Compound  Space group  Theory  Mean atomic volume [Å³/atom]
Cr2InAs3  Pmm2  r2SCAN+rVV10  20.3